Calculated properties

RPBE on r2SCAN geometries run on diniobium nitride (Nb2N) [P-31m, No. 162], Ta diffusing interstitially (remark: not checked against measurements; a lower, disordered structure isn't counted) finished: E_int − E_min, with E_int for the true interstitial and E_min for the lowest-energy form, on a host site = 0.35 eV
optB86b-vdW on r2SCAN geometries run on palladium silicide (Pd2Si) [P-62m, No. 189], Os diffusing interstitially (remark: not checked against measurements) finished: E_int − E_min, with E_int for the true interstitial and E_min for the lowest-energy form, on a host site = 0.27 eV